r2SCAN meta-GGA gives ordered PbS0.5Se0.25Te0.25 in R3m, rhombohedral (R3m order with 20% unlike pairs) an energy relative to the R-3m ordering with 40% unlike pairs of 0.119 meV per atom. optB86b-vdW predicts that SrBi2S4 in R3m (R3m order with 10% unlike pairs) (remark: doubtful: it includes the strain energy of another functional's geometry) has an energy relative to the R-3m ordering with 40% unlike pairs of 102.9 meV per atom. GFN1-xTB (tight binding) predicts that Bi2InTe4 in R3m, rhombohedral (R3m order with 10% unlike pairs) (remark: doubtful: it includes the strain energy of another functional's geometry) has an energy relative to the R-3m ordering with 40% unlike pairs of 59.48 meV per atom. SG4 gives In2SnSe4 in R3m, rhombohedral (R3m order with 30% unlike pairs) (remark: doubtful: it includes the strain energy of another functional's geometry) an energy relative to the R-3m ordering with 40% unlike pairs of 1.610 meV per atom.